Computed values

orthorhombic ScGaO3 (Pnma) by r2SCAN+rVV10 -> net spin moment 0.00 μ_B/atom
orthorhombic CuSc3O6 (Ibca) by r²SCAN -> shear modulus 64 GPa, Young's modulus of elasticity 167 GPa
Ba6OSe2F6 (P-31m) by r²SCAN -> calculated energy gap 3.49 eV
trigonal MnAu3Pb2Sn2 (P-3m1), (10-10) face by RPBE -> RPBE-calculated hydrogen adsorption energy ΔE_H* 0.06 eV, DFT-RPBE CO adsorption energy -0.84 eV, relative adsorption energy Ead(H) − Ead(CO) at the RPBE level 0.90 eV
tetragonal Mn2Co (I4/mmm), (001) face by r²SCAN -> surface energy γ 1.90 J m⁻²
valentinite (antimony(III) oxide), v_Sb^{0} center by r2SCAN+rVV10 -> vacancy-induced change in total magnetic moment 1 μB
rhombohedral Na2Sr3LaCuZn4Si5 (R3m) by r2SCAN+rVV10 -> calculated density 4.25 g/cm3, energy above the convex hull of competing phases 45 meV/atom, E_coh 3.38 eV atom⁻¹, density of states at the Fermi energy 0.22 per eV per atom
trigonal Au2Al3Pb (P-3m1) by r²SCAN -> E_f -0.35 eV atom⁻¹